Calculated properties

the gas-phase dissociative electron attachment e⁻ + Mo(CO)4(PMe3) → Mo(CO)3(PMe3)⁻ + CO by B2GP-PLYP-D3(BJ)//ωB97X-D3(BJ) (remark: not checked against measurements) -> Eth (thermochemical, 0 K) 0.66 eV
amorphous In-Ga-Zn-O (In:Ga:Zn = 2:1:1), hydroxyl's O at interstitial H (charge -1; with two electrons trapped on metals) by HSE06 on r2SCAN geometries (remark: such values missed their lab check; a learned potential made the glass; most sites may ionize in a larger cell; some sites aren't minima in HSE06; most sites include a lasting rearrangement of the glass; most sites are probably less stable than at charge +1) -> mean absolute nuclear quadrupole coupling constant C_Q of oxygen-17 across 27 sites 5.30 MHz, smallest absolute ¹⁷O quadrupole coupling constant C_Q among 27 sites 2.08 MHz, largest absolute ¹⁷O NQCC (C_Q) of 27 oxygen sites 7.15 MHz, 1σ scatter of absolute ¹⁷O C_Q values over 27 sites 1.15 MHz, mean absolute nuclear quadrupole coupling constant C_Q of oxygen-17 across the 5 sites bonded to 2 indium and 1 zinc neighbours 5.59 MHz, size of the quadrupole coupling C_Q of ¹⁷O (mean over the 6 sites where it's bonded to 3 In) 5.05 MHz
CNH adsorbed on Cu(111) by optB88-vdW//rev-vdW-DF2 (remark: the same calculation in rev-vdW-DF2 missed its lab check) -> formation energy referenced to gas-phase CH4, NH3 and H2 2.63 eV
Si, point defect Mn_{i}, charge 0, spin 3/2, about C3v symmetry, nucleus: Si with 4 Si at 2.35 to 2.36 Å, 4.5 Å from the atom with the most spin, mean of 6 alike by PBEsol on HSE06 geometries (remark: the isotropic part lacks core polarization) -> ²⁹Si a_iso 1.94 MHz, silicon-29 dipolar hyperfine coupling constant (A∥ − A_iso)/2 -0.28 MHz
Ir2Si [Pnma], r2SCAN-optimized geometry with lattice parameters b < a < c by r2SCAN + Boltzmann transport with a constant mean free path (remark: not checked against measurements) -> three-axis-averaged transverse orbital Δρ/ρ(0) at Bℓ = 100 T nm (ℓ the mean free path) 1.6 %, three-axis-averaged transverse orbital Δρ/ρ(0) at Bℓ = 1000 T nm (ℓ the mean free path) 41 %, longitudinal orbital magnetoresistance Δρ/ρ at Bℓ = 100 T nm, averaged over three axes 0.93 %, longitudinal orbital magnetoresistance Δρ/ρ at Bℓ = 1000 T nm, averaged over three axes 21 %
ZnGaInO4 [P2/m], Al_{Ga}–F_{i} pair, Ga/Zn row ordering, +2 charge state, spin-3/2, near-C1 symmetry by PBEsol on HSE06 geometries -> total aluminum spin population -0.01 electrons, total fluorine spin population 0.03 electrons, total gallium spin population -0.02 electrons, total indium spin population 0.00 electrons, total oxygen spin population 2.81 electrons, total zinc spin population 0.19 electrons
CH3CHCH* → CH3CCH* + H* on Co/Si-terminated CoSi(100) by harmonic transition-state theory on optB88-vdW//rev-vdW-DF2 (remark: the same calculation in rev-vdW-DF2 missed its lab check on barriers; a much lower path may exist) -> 200 °C forward rate constant, log10(k/s⁻¹) -1.4, 300 °C forward rate constant, log10(k/s⁻¹) 1.1, 400 °C forward rate constant, log10(k/s⁻¹) 2.9, log10 kb (s⁻¹ per site, unit coverages) at 300 °C 7.0
Rh(111)-adsorbed Rh(CH3NC(CH3)NCH2)(CO)2 by rev-vdW-DF2 (remark: a bond is so stretched that an adsorbate may be little more than its pieces; a ligand is bound by another atom than usual) -> length of the Rh–N bond in the adsorbed state 2.13 Å, maximum C–O bond distance in the adsorbate 1.23 Å